Calculated properties

Q: What does PET-OMat-S (machine-learned potential) give for Na9 P1 Te3 (Pm3̄m, cubic)?
A: The incompressibility is 21 GPa.